Computed values

Calculations on the initial uptake of MoO2Cl2 after the inhibitor aniline (100 Pa; a layer with a one-molecule gap in each cell wherever it stays) on bare Mo(110) versus 4H-SiC(0001), with one H on each top Si atom (precursor pressure of 10 Pa) with transition-state theory on r²SCAN+rVV10 (no better than guessing on published processes) (remark: this method missed its lab check on sticking probabilities; first steps on ideal surfaces, not a film's selectivity; the limits are for a further step that takes 1 s or no time; this approach missed its lab check on selectivity; uptake on Mo(110) may be too high) yield a lower limit of log10 of the uptake rate on Mo(110) over that on H-terminated SiC (400 °C) of 11.3, a lower limit of log10 of the uptake rate on Mo(110) over that on H-terminated SiC (550 °C) of 10.1, a upper limit of log10 of the uptake rate on Mo(110) over that on H-terminated SiC (400 °C) of 12.4 and a upper limit of log10 of the uptake rate on Mo(110) over that on H-terminated SiC (550 °C) of 13.2.